Simulation summary

Crystal & Case & Functional & Remark & Core-level S 2p3/2 binding-energy shift (relative to S bonded to 3 O and C in gaseous MeSO3H) [eV] \\
\hline
hydroxylated α-Al₂O₃(0001) surface with 15.3 bridging OH groups per nm² & S atom (in CH3O3S, which has no bond to the surface; bonded to 3 O and C; accepting an H bond from O) of reacted MeSO3H (split into CH3O3S (with no bond to the surface) and H (on O)), 0.73 nm⁻² coverage & PBEsol ΔSCF on r²SCAN+rVV10 geometries & not checked against measurements; other products may be lower & -2.49 \\